First-principles data

| Compound | Symmetry | System | Method | Remark | Result | measured |
|---|---|---|---|---|---|---|
| BiLaO3 | P21/c, No. 14 | (010) surface, 6.3 Å film | MACE-MPA-0 (machine-learned potential) | - | γ_surf 0.4 J/m² | - |
| As2CsNaPt | Cmcm, No. 63 | (100) surface, 6.8 Å film | r2SCAN meta-GGA | - | E_vac − E_VBM 1.3 eV | - |
| La2S3 | Fddd | - | HSE06 hybrid DFT | - | ΔHf -2.3 eV per atom | La2S3 (phase not stated): formation enthalpy = -1230 kJ/mol, or -2.55 eV/atom (298 K) |
| AlPt8 | I4/mmm, No. 139 | (100) surface, 8.3 Å film | HSEsol | - | electronic DOS in a window of about ±0.2 eV centered on the Fermi energy 0.720 states/eV per atom | - |
| AuInSb | F-43m | - | WC | - | mean atomic volume 25 Å³ per atom | - |
| La3In3Ga | P-1 | - | r2SCAN meta-GGA | - | electronic DOS in a window of about ±0.4 eV centered on the Fermi energy 0.774 states/eV per atom | - |
| C2SiTi | P63mc, No. 186 | Ga-on-Si substitution, 1 in 8 | DFT (PBEsol) | - | calculated widest band gap in the vicinity of the Fermi level 1.009 eV; calculated ε(lowest unoccupied) − ε(highest occupied) 0.000 eV | - |
| Al3AsInP3 | R3m, No. 160 | neutral In-site vacancy, 32-atom cell | HSE06 hybrid DFT | doubtful: the moment doesn't fit the electron count, so bands are partly filled on this k-mesh | calculated widest band gap in the vicinity of the Fermi level 1.005 eV; calculated ε(lowest unoccupied) − ε(highest occupied) 0.000 eV; total magnetization of the cell 1.5 μB; maximum spin magnetic moment on a single atom 0.350 μB | - |
| Au4In7Bi | P-43m | Cd substituting for In (site 1 of 3), 1 in 14 | SG4 | - | substitution energy E_sub 0.1 eV | - |
| LaSbSn2 | P4/mmm, No. 123 | Ge-on-Sb substitution, 1 in 8 | HSE06 hybrid DFT | - | substitution energy E_sub 0.5 eV | - |
| Rh2Y2Zn | Immm, No. 71 | (010) surface, 11.6 Å film | r2SCAN+D3(BJ) | - | γ_surf 1.8 J/m² | - |
| LaRh6Se8 | R-3, No. 148 | N-on-Se substitution (3-fold site), 1 in 16 | r2SCAN+SOC | - | electronic DOS in a window of about ±0.4 eV centered on the Fermi energy 0.435 states/eV per atom | - |
| CdO | P63/m, No. 176 | (0001) surface, 7.4 Å film | r2SCAN+D3(BJ) | doubtful: it includes the strain energy of another functional's geometry | γ_surf 0.8 J/m² | CdO (Fm-3m): mean surface energy = 0.5 J/m² (rough surface enthalpy from heat of dissolution of powder, heat of solution calorimetry) |
| C2N3OZr6 | C2/m, No. 12 | - | DFT (PBEsol) | - | ΔHf -1.8 eV per atom | - |
| Nb8Sn | I4/mmm, No. 139 | (110) surface, 13.9 Å film | r2SCAN+SOC | - | electronic DOS in a window of about ±0.2 eV centered on the Fermi energy 1.163 states/eV per atom | - |
| CaCuF5 | C2/c | O substituting for F (site 1 of 3), 5% O | M05 | not the ground state | calculated widest band gap in the vicinity of the Fermi level 1.547 eV; calculated ε(lowest unoccupied) − ε(highest occupied) 1.547 eV; total magnetization of the cell 7 μB; maximum spin magnetic moment on a single atom 1.212 μB | - |